Computed values

- amorphous In-Ga-Zn oxide (In:Ga:Zn = 1:1:2), O atom (neighbours Ga at 1.86 Å (which has 3 O), Zn at 1.96 Å (4 O), Zn at 2.09 Å (5 O), Zn at 2.10 Å (4 O); 3.26 Å from the defect) at an O vacancy with one H 3.4 Å away (charge 0; as H on metal; the missing O was bonded to 2 Ga and 1 Zn; the metals nearest to the vacant site are Ga at 1.3 Å, Ga at 2.0 Å, Zn at 2.6 Å, Zn at 3.1 Å and Zn at 3.4 Å): HSE06 on r²SCAN geometries (remark: not checked against measurements; a learned potential made the glass; this form is never the stable one in HSE06) contact hyperfine parameter for O-17 -24.4 MHz, principal value of A(¹⁷O) with the smallest magnitude -12.7 MHz, principal ¹⁷O hyperfine coupling constant of intermediate magnitude -12.8 MHz, ¹⁷O hyperfine principal value (largest in magnitude) -47.6 MHz
- Ti at the Ir(111)/TiN(001) coincidence interface, one solute atom per 1.02 nm², matched at 16:11 surface cells, rotated by 4.3°, TiN strained by 3.6% and 0.3%: DFT (r2SCAN) (remark: this method missed its lab check; an idealized interface, with no sites tried inside the TiN) Rice-Wang embrittlement energy per solute atom, signed negative for embrittlers and positive for cohesion enhancers, solute ending up on the Ir fracture surface -0.20 eV, Δ(2γ_int), solute on the Ir fracture surface -0.03 J m⁻²
- the aqueous conversion of [Y(NH2O)(H2O)6]²⁺ (distorted dodecahedral, singlet, ligand bound by 1 O on N and 1 amine N) to [Y(NH2OH)(OH)(H2O)6]²⁺ (dodecahedral, singlet, ligand bound by 1 O on N, protonated at amine N), balanced by liquid water; ligand, in any protonation state: hydroxylamine: ωB97M-V/SMD//B3LYP-D4 with no outer waters (remark: not checked against measurements) standard ΔG at 25 °C 7.4 kJ mol⁻¹
- interstitial H near the HfO₂/Ga-terminated GaAs(001) interface, 0.7 Å into the amorphous HfO2 from interface 2, the lower cation-terminated (001) face of GaAs against HfO2, bonded to 1 O at charge +1, bonded to 1 O at charge -1: hybrid DFT (HSE06) (remark: one site in one model; the H stays a proton, with its electrons on the stack's own atoms) net spin polarization N↑ − N↓ in charge state -1 0.00 Bohr magnetons, minimum bond length at the H atom (H–O bond), charge state -1 0.972 Å, intrinsic atomic orbital (IAO) partial charge of H in charge state -1 0.38 e
- Si₀.₅Ge₀.₅(100) with all dimers as OH–Si–Ge–H, alternating in orientation along the row, surface Si atom (bonded to O, Si and Ge, and to Cl of the adsorbate; 1.5 Å below the adsorbate-free surface's top heavy atom) beside reacted Cl2 (split into Cl (on Ge) and Cl (on Si)), coverage 0.82 per nm²: PBEsol ΔSCF on r²SCAN+rVV10 geometries (remark: one random arrangement of the alloy; other products may be lower) Si 2p3/2 binding energy (referenced to the vacuum level of the adsorbate-free surface, calibrated to one measured line) 105.29 eV, Si 2p3/2 core-level shift with respect to the substrate line 1.52 eV
- intermediate of the gas-phase ligand exchange Pt(MeCp)(CH3)3 + Al(C2H5)3 → Pt(C2H5)(MeCp)(CH3)2 + Al(C2H5)2(CH3), singlet, with both the old and the new bonds: ωB97X-D3(BJ) distance between the Al and C atoms that become bonded in the reaction 2.11 Å, Mayer bond order for the aluminum–carbon bond established in the course of the reaction 0.62
- bilayer of MoSSe (Se-Mo-S from the bottom) on MoSSe (S-Mo-Se from the bottom) with its upper layer shifted 1/6 of the cell's long diagonal from AbA AbA stacking, at +4% biaxial strain, sites lettered from the bottom, anions in capitals, AbA BcB is at 1/3: r²SCAN+rVV10 (remark: not checked against measurements) relative energy with respect to AbA BcB stacking 47.90 meV per unit cell, interlayer distance between facing atomic planes 3.615 Å, electrostatic potential jump from the vacuum below to the vacuum above -7.7 mV
- reaction Cu(hfac)2* + H* → Cu(hfac)* + Hhfac* on Cu(111), Hhfac: hexafluoroacetylacetone (enol), hfac: hexafluoroacetylacetonate: optB88-vdW//rev-vdW-DF2 (remark: this method puts whole depositions too far uphill) reaction energy relative to isolated adsorbed species, without coadsorbate interactions 0.25 eV
- AlCo (Pm-3m), in compression along [100], other stresses relaxed: DFT (r2SCAN) (remark: run without spin, though a magnetic state lies lower at the highest stress) elastic strain energy per atom under a compressive strain of 0.8% 0.7 meV atom⁻¹, elastic strain energy per atom under a compressive strain of 2% 4.4 meV atom⁻¹, elastic strain energy per atom under a compressive strain of 4% 18.8 meV atom⁻¹, elastic strain energy per atom under a compressive strain of 6% 44.7 meV atom⁻¹
- amorphous Ga-Zn-O with Ga:Zn = 2:1, O atom (bonded to 1 Ga and 3 Zn; 2.87 Å from the defect) at interstitial H (charge -1; as H on metal; nearest metals Ga at 1.6 Å, Zn at 1.8 Å, Ga at 2.9 Å, Ga at 3.2 Å and Zn at 3.2 Å): DFT (r2SCAN) (remark: not checked against measurements; a learned potential made the glass; usually not the lowest form at this charge; without the cell's charged background, about 0.2 eV higher per unit of positive charge; with the core hole its sign may differ) initial-state chemical shift of the O 1s binding energy from its mean in the defect-free film -0.86 eV, initial-state O 1s core-level binding energy shift relative to the same atom in the defect-free structure -0.18 eV
- amorphous Ga-Zn oxide (Ga:Zn = 1:1), O atom (bonded to 3 Ga at 1.88 to 1.90 Å), defect-free, quenched sample 3: LAK on r²SCAN geometries (remark: such values missed their lab check; a learned potential made the glass) ¹⁷O quadrupolar coupling constant C_Q 4.91 MHz
- ZrO₂(-111) (monoclinic, hydroxylated, bridging OH at 4.5 nm⁻²), surface Zr atom (bonded to 6 O; 1.4 Å below the adsorbate-free surface's top heavy atom) beside intact adsorbed NH3, coverage 0.75 per nm²: HSE06 ΔSCF on r²SCAN+rVV10 geometries (remark: its lab check passed, but had no case like this; a bond of the surface opens; less sure for a transition metal in a compound) Zr 3d5/2 core-level shift with respect to the substrate line 0.39 eV
- the reaction CH3CH(CH3)OH* → CH3C(CH3)OH* + H* on Mo(110) precovered with 8.0 Cl per nm², 1.12 nm² cell: rev-vdW-DF2 (remark: the layer rearranges into a higher form than its reference, and a lower one may exist; the barrier may be too low, as DFT didn't follow the whole path) transition-state C–H bond length for the bond being broken 1.86 Å, magnitude of the imaginary vibrational wavenumber at the saddle point, slab kept rigid 601 cm⁻¹, net Bader charge of the adsorbate at the transition state 0.08 e, ZPVE correction to the forward barrier height -0.21 eV
- Pt (Fm-3m), solute element Fe at the (111)-oriented free surface, unreconstructed, with the B step (close-packed, with a triangular microfacet), on the vicinal (332) surface with terraces 12.8 Å wide, one Fe per 8.3 Å of step, with Fe as an adatom on the terrace, in an fcc hollow: DFT (PBEsol) height h above the ideal (unrelaxed) terrace 1.76 Å, shortest Fe-Pt interatomic distance 2.37 Å
- m-HfO₂, Nb(Hf)-Sn(Hf) complex, charge 0, spin 1/2, about C1 symmetry: DD-PBE0 on HSE06 geometries sum of Hf atomic spin populations 0.03 electrons, sum of Nb atomic spin populations 0.75 electrons, sum of O atomic spin populations 0.20 electrons, sum of Sn atomic spin populations 0.02 electrons
- N replacing O, plus added H, near the interface of an amorphous HfO₂ layer on amorphous In₂O₃, 2.3 Å into the amorphous In2O3 from interface 1: HISS (remark: one site in one model; one charge is only metastable; the glass itself may hold the carrier; the passivant doesn't stay bonded at the defect; includes a wider rearrangement of the stack; its depth differs with its charge; the same calculation in HSE06 missed its lab check) (+5/+4) charge transition level above the a-In₂O₃ VBM 3.04 eV
- O vacancy with added H near the Al₂O₃/GaN(0001) interface, 1.1 Å into the amorphous Al2O3 from interface 1, the Ga face, (0001), of GaN against Al2O3: TASK (remark: one site in one model; a metastable level in HSE06; includes a wider rearrangement of the stack; its depth differs with its charge; the same calculation in HSE06 missed its lab check) 0/-1 trap level above the GaN valence band edge 2.57 eV
- an extra H atom in amorphous W36Si14N50, in one cell, at the highest saddle of the easiest endless path, with nearby atoms N 1.26, W 1.84, N 2.20 Å away: DFT (r2SCAN) (remark: a learned potential made the glass) net Bader charge of the hydrogen atom 0.11 e, estimated partial volume per H atom 1.1 Å3, greatest distance moved by a host atom (one of the nitrogen atoms) 0.19 Å
- gaseous B(OH2), name: aquaboron: PBE0-D3(BJ)//ωB97X-D3(BJ) (remark: not checked against measurements; the neutral has a lower form; this method's vertical and adiabatic electronic energies are in an impossible order, so at least one is poor) adiabatic electron affinity (AEA) with the anion as a loose complex of fragments 5.48 eV
- reaction Ru(Me-amd)2(CO)2* → Ru(Me-amd)(CO)2* + Me-amd* on Ru(0001) precovered with 1.9 Me-amd per nm², 1.59 nm² cell, Me-amd: N,N'-dimethylacetamidinate: RPBE//rev-vdW-DF2 transition-state energy referenced to the vapor-phase reactant 2.33 eV
- GaP (F-43m), As_Ga at the Ga core of the 30° Shockley partial dislocation, Burgers vector 1/6⟨112⟩, line along ⟨110⟩, glide plane (111), core structure: glide set, with its core atoms paired along the line, one defect per 15.4 Å of line: HSE06 on r²SCAN geometries (remark: the same calculation in r2SCAN missed its lab check in Si; includes the potential of a charged line, which depends on the cell) binding energy to the dislocation (positive = attractive) for a mid-gap Fermi level, charge state +2 at the core and +1 in the bulk 1.65 eV, dislocation binding energy of the defect with charge +2, positive if attractive 1.97 eV, dislocation binding energy of the defect with charge +1, positive if attractive 1.53 eV
- rs-ZnO with 8.33 cation% Mn, stress-free, one quasi-random Zn44Mn4O48 cell: HSE06 on r²SCAN+rVV10 geometries (remark: this method missed its lab check) calculated band gap (counting any defect levels) 1.61 eV
- Al₂O₃ (amorphous, initially bare) after 2-for-1 substitution of Br for O at 5.4 O sites per square nanometer, removal of one surface atom as AlBr3(g), 1.11 nm² cell: r²SCAN+rVV10 (remark: not checked against measurements; a rebuilt layer, which a real surface needn't reach; an upper bound; one patch of a glass that a learned potential made; the slab may be too thin) energy required for removal at the least strongly held site found, any ligands being taken from the surface 1.26 eV
- amorphous In-Zn-O with In:Zn = 1:3, O atom (bonded to 1 In and 3 Zn; 2.92 Å from the defect) at interstitial H (charge +1; as a hydroxyl; nearest metals Zn at 2.2 Å, Zn at 2.3 Å, Zn at 2.5 Å, Zn at 2.7 Å and Zn at 2.7 Å): LAK on r²SCAN geometries (remark: such values missed their lab check; a learned potential made the glass) ¹⁷O quadrupolar coupling constant C_Q -1.32 MHz
- lone Se atom on freestanding monolayer h-BN hosting a 21.8° tilt boundary of 5–7 rings with homonuclear N–N bonds, the relaxed defect's two sides differ, and one is called the upper, where it lands from below: r²SCAN+rVV10 (remark: bonds of the sheet break open) z coordinate above the sheet's mid-plane -1.91 Å, net Bader charge of selenium 0.73 e, local magnetic moment of Se (PAW sphere) 0.00 Bohr magnetons, d_min(guest Se–sheet N) 1.83 Å, maximum atomic displacement in the sheet 1.14 Å, total magnetic moment 0.00 Bohr magnetons
- HfZrO4 (Pc), Al on Hf's site next to Y on Hf's site, polar orthorhombic phase, Hf and Zr in alternate (001) planes, charge -2, atom: Y with 7 O at 2.16 to 2.45 Å, part of the defect: DFT (r2SCAN) Y Bader charge q (ground state) 2.23 e
- interstitial H near the interface of Al2O3 on As-terminated GaAs(001), 1.0 Å into the GaAs from interface 2, the lower As-terminated (001) face of GaAs against Al2O3, bonded to 1 As at charge +1, bonded to 1 As at charge -1: hybrid DFT (HSE06) (remark: one site in one model) net spin polarization N↑ − N↓ in charge state -1 0.00 Bohr magnetons, minimum bond length at the H atom (H–As bond), charge state -1 1.547 Å, intrinsic atomic orbital (IAO) partial charge of H in charge state -1 -0.01 e
- zinc blende GaAs, Ag(Ga) defect, in its lowest form at each charge: DFT (r2SCAN) (−1/−2) CTL above the VBM 0.45 eV, pressure coefficient of the (-1/-2) charge transition level with respect to the valence band edge 10 meV/GPa, rate of change with pressure of E_C − E_T for the (-1/-2) level 101 meV/GPa; vs measured: GaAs (F-43m): defect level above the valence band = 0.238 eV (for Ag, acceptor, second of two levels)
- cubic Y2O3 (Ia-3), N on O's site next to N on O's site, charge +4, C1 symmetry, atom: one of the defect's two N, with 1 N and 3 Y as neighbours: DFT (r2SCAN) highest local vibrational mode (LVM) frequency with only this atom allowed to move 1539 cm⁻¹, single-atom vibrational frequency along the axis of intermediate stiffness with all other atoms frozen 353 cm⁻¹, ν̃_E (softest axis, all other atoms fixed) 171 cm⁻¹
- gas-phase abstraction Cu(P(CH3)3)(acac) + CH3 → Cu(P(CH2)(CH3)2)(acac) + CH4, acac: acetylacetonate: ωB97M-V//ωB97X-D3(BJ) (remark: this method missed its lab check on transition metals' reaction enthalpies) Δ_rH(298 K) -21.0 kJ mol⁻¹, reaction free energy ΔG at 100 °C and 1 bar -16.3 kJ mol⁻¹, reaction free energy ΔG at 200 °C and 1 bar -14.7 kJ mol⁻¹, reaction free energy ΔG at 300 °C and 1 bar -12.9 kJ mol⁻¹, reaction free energy ΔG at 400 °C and 1 bar -11.1 kJ mol⁻¹
- BN (F-43m), Hᵢ-Hᵢ complex, charge +1, spin 1/2, about C3v symmetry, nucleus: N with 4 B at 1.51 to 1.58 Å, 2.01 Å from the atom with the most spin, mean of 3 alike: PBEsol on HSE06 geometries (remark: this charge is never the stable one) isotropic hyperfine parameter A_iso of ¹⁴N 4.44 MHz, nitrogen-14 anisotropic hyperfine parameter (A∥ − a)/2 2.61 MHz, ¹⁴N NQCC 0.75 MHz, net spin within the atom's Voronoi cell 0.038 electrons
- initially bare diamond(100), with symmetric dimers (2×1), after adsorbing 4.0 HF per nm², reaction HF(g) → HF(surface, split or whole), 1.01 nm² cell: RPBE//r²SCAN+rVV10 (remark: r2SCAN+rVV10 missed its lab check on metals; r2SCAN+rVV10's magnetism here may be an artefact) ΔE_r averaged over coverage from 0 to this value -2.73 eV, coverage-averaged reaction energy, 1.0 nm⁻² → this coverage -2.74 eV